Calculated properties

At the r2SCAN+rVV10 level, the m-HfO₂(1̄11)-supported Ta_4 cluster (bare support) (lowest total energy among the structures sampled, no cluster-surface reaction) (remark: this method missed its lab check; rests on an intact structure that is metastable against reacting with the surface) shows an Eb = [n E_adatom/slab − E_cluster/slab − (n − 1) E_slab]/n of 2.20 eV, an E_(N−1) + E1 − EN (adsorbed clusters and isolated adatom) of 2.79 eV and an E_frag (2 + 2 atoms, fragments adsorbed) of 3.73 eV.

According to rev-vdW-DF2//r2SCAN+rVV10, the reaction imidazole → C3H3N2* + H* (by C-H scission, with the H going to the surface's N) on bare TiN(100) (1.16 nm² cell) (remark: not checked against measurements; its electronic state is in doubt) has a final-state energy with products adsorbed, relative to reactants at infinite separation of -0.23 eV.

At the r2SCAN+rVV10 with PBEsol's Born charges and ε∞ level, rutile TiO2 with 1 Hf for Ti in 8 formula units ((101) film clamped to the lattice of MoO2, space group P1, the ideal rutile cell's axes, single domain at 0 K and fixed strain) (remark: this method missed its lab check; for one orientation of the dopants; the cell is polar, so this may be a frozen ferroelectric's response; undoped rutile TiO2 comes out much too soft) shows an effective dielectric constant perpendicular to the film plane over a ±1 MV/cm field range of 154, an induced out-of-plane polarisation at a field of 1 MV/cm, in the stiffer sense of 12.41 μC/cm² and an out-of-plane energy storage density at 1 MV/cm (stiffer polarity) of 6.04 J/cm³.

At the PBE0-D3(BJ)//ωB97X-D3(BJ) level, the gas-phase dissociative ionization e⁻ + Si(O)MeF → SiMeF + O⁺ + 2 e⁻ (remark: not checked against measurements) shows a thermochemical threshold at 0 K of 19.94 eV.

At the scalar-relativistic r2SCAN level, a pair of neutral F and Cs atoms in vacuum (energies in the center-of-mass system, classical scattering by the repulsive branch of the lowest state identified) (remark: not checked against measurements) shows a σm at 100 eV of 3.28 Å², a σm at 300 eV of 2.04 Å², a σm at 1000 eV of 1.00 Å² and a σm at 3000 eV of 0.463 Å².

According to HSE06, an O vacancy with added F near the interface of amorphous SiO2 on amorphous InGaZnO4 (model 2) (1.2 Å into the amorphous InGaZnO4 from interface 1) (remark: one site in one model) has a total spin magnetisation in charge state +1 of 0.00 Bohr magnetons, a nearest-neighbour distance of the F atom (F–Zn), q = +1 of 1.995 angstrom and a net atomic charge on the F atom from IAO population analysis, charge state +1 of -0.69 e.

According to PBEsol, the 90° (edge) 1/2⟨111⟩ dislocation in vanadium (Im3̄m) (b = 1/2⟨111⟩, line direction ⟨112⟩, slip plane (110), periodic dislocation dipole, core separation 22 Å) (remark: not checked against measurements) has a minimum Voronoi atomic volume deviation from the bulk value in the core region of -4.8 %, a max. ΔV/V_bulk of the atomic Voronoi cells at the core of 10.9 % and a w_edge (25–75% of the edge slip) of 5.6 angstrom.

According to PBEsol on r2SCAN geometries, interstitial H (4.1 Å into the electrode from the electrode's outer plane; nearest its centre are H at 0.0 Å, Al at 1.9 Å and Ti at 2.0 Å) in a stack of monoclinic HfO₂(001) sandwiched between Ti₃AlC(001) electrodes (remark: atoms' shifts narrowly missed their lab check; one small model of the interface; the stack's own moments are left out) has a mean defect-induced chemical shift of the titanium 2p binding energy (initial state, 2 atoms at 3.5 Å from the defect centre) of 0.01 eV and a mean defect-induced chemical shift of the titanium 2p binding energy (initial state, 4 atoms at 3.6 Å from the defect centre) of 0.01 eV.

According to r²SCAN, 1/6[112̄](111) slip in rhodium metal (Fm3̄m) (2% biaxial compressive strain in the plane) has a length of the slip vector, b of 1.521 angstrom.

At the HSE06 on r2SCAN geometries level, an O atom (bonded to 2 Ga and 1 Zn at 1.80 to 2.06 Å) in reduced-density amorphous InGaZnO₄ (ρ = 4.75 g cm⁻³) (quenched, defect-free, sample ID 3) (remark: such values missed their lab check; a learned potential made the glass; the sign means little, as η is near 1) shows a ¹⁷O C_Q of -4.32 MHz.

At the DD-r2SCAN level, a Si vacancy in disilicon dinitride oxide (Cmc2₁) (spin magnetic moments of 1 and 0 μB in charge states -3 and -4, respectively) (remark: an unsure charge correction; such values missed their lab check) shows a luminescence band width at 0 K for capture of an electron by the defect with charge -3 of 0.66 eV and an emission FWHM at 0 K for hole capture in charge state -4 of 0.60 eV.

At the PBEsol ΔSCF on r2SCAN+rVV10 geometries level, a C atom (in C10H14IrO4; bonded to O and 2 C; one of 4 alike) of the adsorbed product of the step N-H* + Ir(acac)3 → N-Ir(acac)2* + Hacac on β-Si3N4(0001) with 6.0 NH2 and 6.0 NH per nm² (coverage 0.67 per nm²) (remark: its lab check passed, but had no case like this; the product may have lower forms; less sure, as electrons probably drifted into a level that the hole pulls down) shows a C 1s binding energy (referenced to the vacuum level of the adsorbate-free surface, calibrated to one measured line) of 290.53 eV.

At the RPBE on rescaled rev-vdW-DF2 geometries level, Cl in place of one Ta atom 3.7 Å below the N-terminated ε-TaN(10-11) surface (Cl relaxes off the site) (remark: the same calculation in rev-vdW-DF2 missed its lab check on pure metals; metastable, as a structure with a displaced host atom lies over 1 eV lower) shows a formation energy of substitutional Cl on the Ta site relative to HCl(g) − 1/2 H₂(g) and Ta(s) of 7.50 eV.

At the r2SCAN+rVV10 level, the reaction BH3(g) → BH2* + H* (dissociative adsorption) at the two atoms of one dimer (bare Si and bare Si) on clean Si(001)-2×1, with one Ge atom just under the site (2.36 nm² cell) shows a transition-state interatomic distance of the B–Si bond made in the reaction of 1.97 angstrom, a transition-state interatomic distance of the H–Si bond made in the reaction of 1.53 angstrom, a R(B-H) in the transition-state geometry, bond broken of 1.91 angstrom and a lower bound on the TS imaginary frequency of 290 1/cm.

At the r2SCAN ΔSCF on r2SCAN+rVV10 geometries level, a C atom (in CH2O; bonded to 2 H and O, and to 2 Mo of the surface) of the adsorbed product of the step OMe* → H2C=O* + H* (earlier: OMe is adsorbed alone) on clean Mo(110) surface (at a coverage of 0.89/nm²) (remark: not checked against measurements; the product may have lower forms) shows a core-level C 1s binding-energy shift (relative to C bonded to 3 H and O in gaseous MeOH, after adding the adsorbate-free surface's work function) of -2.60 eV, an initial-state part of the C 1s shift (relative to C bonded to 3 H and O in gaseous MeOH, after adding the adsorbate-free surface's work function) of 1.59 eV and a final-state (screening) part of the C 1s shift (relative to C bonded to 3 H and O in gaseous MeOH, after adding the adsorbate-free surface's work function) of -4.19 eV.

At the r2SCAN+rVV10 level, monoclinic Hf₀.₅Zr₀.₅O₂, space group P21/c, doped with strontium (3.12% of cation sites) and containing 1.56% compensating oxygen vacancies (in-plane lattice fixed to the polar phase's (111) plane at +3% biaxial strain, most stable orientation of this phase, one Zr₁₆Hf₁₅SrO₆₃ special quasirandom structure) shows an effective coordination number (ECN) of Sr of 5.8, a mean Sr bond length of 2.419 angstrom, an effective coordination number (ECN) of Hf of 6.6, a mean Hf bond length of 2.127 angstrom, an effective coordination number (ECN) of Zr of 6.6 and a mean Zr bond length of 2.141 angstrom.